With mBEEF, we obtain for UFeGa₅ (P4/mmm) (+3% uniaxial strain along [110]) (remark: doubtful) a net magnetization of 0.15 μB per atom.
Calculations on Ni₃Au (P6₃/mmc) with PBEsol+SOC yield a net magnetization of 0.37 μB per atom. As measured, Ni0.75Au0.25 (alloy, Fm-3m) has a saturation moment per atom of 0.32 μB (quenched solid solution, from saturation magnetisation extrapolated to 0 K).
Calculations on MnCo₄Ni (P2/m) with PBEsol yield a net magnetization of 1.50 μB per atom.
Calculations on Co₅CuAl₆ (Cmmm) with BLYP yield a net magnetization of 0.06 μB per atom.
With vdW-DF2, we obtain for VMn₂Si (P4/mmm) (+3% biaxial strain in the (001) plane, other dimensions held) a net magnetization of 0.24 μB per atom.
With r²SCAN-L, we obtain for NaLi₂MoO₄ (P4̄2₁m) a net magnetization of 0.10 μB per atom.
Calculations on mu-Nb6Fe7 (R-3m) with MS1 yield a net magnetization of 0.71 μB per atom.
With optB88-vdW, we obtain for UFe₄C₄ (I4/m) a net magnetization of 0.41 μB per atom.
Calculations on LaMnGe (Pmmn) (spins up-up-down-down) with LDA yield a net magnetization of 0.00 μB per atom.
Calculations on Ba₂LaCoO₆ (Fm3̄m) (-1% biaxial strain in the (001) plane) with r²SCAN yield a net magnetization of 0.20 μB per atom.
Calculations on Mn₃Ir₄Ga (Pmmm) (-0.8% biaxial strain in the (001) plane) with HSE06 yield a net magnetization of 1.43 μB per atom.
With r²SCAN, we obtain for LiLa2RuO6 (P21/c) a net magnetization of 0.30 μB per atom.
With HSEsol, we obtain for IrCo₂PdGa₄ (C2/m) (R-3m order) a net magnetization of 0.34 μB per atom.
With LDA, we obtain for L12 Fe₃Pt (+0.5% biaxial strain in the (111) plane) a net magnetization of 1.99 μB per atom. Experimentally, unstrained Fe3Pt (Cu3Au (L1_2) type, ordered, Pm-3m) has a saturation moment per atom of 2.2 μB (extrapolated to 0 K, magnetization).
Calculations on L21 MnCo₂Ge (-2% biaxial strain in the (111) plane) with HSE06 yield a net magnetization of 1.32 μB per atom. As measured, unstrained MnCo2Ge (Fm-3m) has a saturation moment per atom of 1.33 μB (bulk).
Calculations on Hf3Zr2MnGaSb2 (Amm2) (spins ferromagnetic) with r²SCAN yield a net magnetization of 0.38 μB per atom.
Calculations on HgMn₂Zn₂STe₄ (P1) with PBEsol yield a net magnetization of 1.00 μB per atom.
With PBEsol, we obtain for Rb₃CrO₄ (I4̄2m) a net magnetization of 0.12 μB per atom.
Calculations on FeAg₂CuO₄ (P2/m) (+2.25% shear strain between [010] and [001]) with PBEsol yield a net magnetization of 0.14 μB per atom.
With WC, we obtain for K2NiF4-type Sr₂FeO₄ (spins parallel) a net magnetization of 0.44 μB per atom.
With PBEsol+SOC, we obtain for UPd₄Sn (F4̄3m) (remark: doubtful) a net magnetization of 0.00 μB per atom.
Calculations on PtNi9 (P-6m2) (spins ferromagnetic) with BEEF-vdW yield a net magnetization of 0.60 μB per atom.
Calculations on MnPt2Se6 (C2/m) (spins ferromagnetic) with LDA yield a net magnetization of 0.33 μB per atom.
With HSE06, we obtain for CuGa₄MnSe₈ (R3m) (+4.5% biaxial strain in the (0001) plane, other dimensions held) a net magnetization of 0.28 μB per atom.
With r²SCAN, we obtain for RbNaIrF₆ (P312) a net magnetization of 0.11 μB per atom.
Calculations on USn (Pm3̄m) with PBEsol+SOC yield a net magnetization of 1.44 μB per atom.
Calculations on Mn₂HgGa (P4/mmm) (on the lattice of Mn2ZnGa) with r²SCAN yield a net magnetization of 1.50 μB per atom.
With PBEsol, we obtain for BaGdO₆I (P312) a net magnetization of 0.78 μB per atom.
Calculations on Fe2Ni7 (P-62m) (-1.2% biaxial strain in the (10-10) plane) with PBEsol yield a net magnetization of 1.04 μB per atom.
Calculations on AgTmSe2 (R-3m) (on the lattice of NaTmSe2) with HSE06 yield a net magnetization of 0.50 μB per atom.
Calculations on FePt₆Au (I4/mmm) with r²SCAN yield a net magnetization of 0.00 μB per atom.
With PBEsol, we obtain for VS₂ (Pa3̄) (spins parallel) a net magnetization of 1.00 μB per atom.